Calculated properties

Formula	Case	Functional	Remark	Mean Bader charge per cation in cation plane 13 [e]
short-circuited metal-ferroelectric-metal capacitor of P4mm PbTiO₃(001) with SrO-terminated SrRuO₃(001) as the metal	13 cation planes thick, ending in TiO2, cubic perovskite SrRuO3 strained to fit the film, abrupt single-domain model, polarity named as it started, planes counted from the interface that the polarization points away from	r²SCAN+rVV10	not checked against measurements; the film lost most of its polarization as it relaxed	2.31